* gas-phase oxidative addition Ru(cymene) + CH3OH → RuH(cymene)(CH3O), cymene: p-cymene: r2SCAN-D4//ωB97X-D3(BJ) (ωB97X-V for some structures) (remark: the same calculation in ωB97M-V missed its lab check on transition metals' reaction enthalpies) ΔH of reaction at 298 K -199.1 kJ mol⁻¹
* wurtzite GaN (space group P63mc), B on Ga's site next to a vacancy of N, net spin 1 μB at charge +2 and 0 μB at charge +1, in a metastable form at charge +1: r2SCAN (remark: one charge is never the lowest (negative U); from an extrapolated curve; such barriers missed their lab check, and real ones can be far lower) Marcus electron-capture barrier, q = +2 0.52 eV, Marcus hole-capture barrier, q = +1 0.16 eV
* amorphous 3:1:2 indium-gallium-zinc oxide, O atom (bonded to 1 In and 3 Zn; 3.01 Å from the defect) at an O vacancy holding two H (charge +2; as one H on metal and a hydroxyl; the missing O was bonded to 1 In and 2 Zn; nearest metals Zn at 1.9 Å, Zn at 2.0 Å, In at 2.1 Å, In at 3.3 Å and Ga at 3.4 Å): LAK on r2SCAN geometries (remark: such values missed their lab check; a learned potential made the glass; the sign means little, as η is near 1) ¹⁷O QCC (C_Q) -2.69 MHz
* ruthenium (space group P63/mmc), randomly placed Zn atoms on Ru sites, c = 3.1/100 per lattice site: PBEsol calculated density 12.5 g/cm^3, volume change relative to the perfect crystal with the same number of lattice sites (uncertainty at least 0.5 percentage points) 0.0 %
* aluminum nitride, H_i-Ti_Al associate, charge -1, spin 1/2, about Cs symmetry, nucleus: Al with 4 N at 1.86 to 1.90 Å, 3.13 Å from the atom with the most spin: HSE06 (remark: the isotropic part lacks core polarization) ²⁷Al isotropic hyperfine coupling constant 17.9 MHz, ²⁷Al anisotropic hyperfine constant b (A∥ = a + 2b) 0.69 MHz
* amorphous Ga-Zn oxide (Ga:Zn = 1:5), Zn atom (bonded to 3 O; to 4 O without the defect; 1.65 Å from the defect) at an O vacancy holding one H (charge -1; as H on metal; the missing O was bonded to 4 Zn; nearest metals Zn at 1.6 Å, Zn at 1.7 Å, Zn at 1.7 Å, Zn at 2.2 Å and Zn at 3.5 Å): LAK on r2SCAN geometries (remark: such values missed their lab check; a learned potential made the glass; metals trap two of the electrons, and in HSE06 such forms are almost never as stable as charge +1) C_Q(⁶⁷Zn) -12.3 MHz
* hydroxylated rutile SnO2(110), with 4.7 terminal OH and 4.7 bridging OH per nm², ordered monolayer of the silanetriol C4H12O3Si (O-H* + R-Si(OH)3 → O-Si(OH)2R* + H2O, R = butyl): optB88-vdW on rev-vdW-DF2 geometries (remark: this kind of calculation missed its lab check; sensitive to the slab's thickness; the silanes aren't cross-linked; at one density or more, includes a rearrangement of the surface) molecular surface concentration (3.11 or 4.66, whichever has the lower energy per molecule) 3.11 molecules/nm²
* the reaction Ru(chd)(CO)* → Ru(chd)* + CO* on Ru/Si-terminated CsCl-type RuSi(110) precovered with 14.4 Si per nm², 0.97 nm² cell, chd: 1,3-cyclohexadiene: harmonic transition-state theory on optB88-vdW//rev-vdW-DF2 (remark: the same calculation in rev-vdW-DF2 missed its lab check on clean surfaces' barriers; the surface itself rearranges; an adsorbed state may be short-lived; the saddle has no imaginary mode on a rigid slab) log10 kb (s⁻¹ per site, unit coverages) at 300 °C 3.6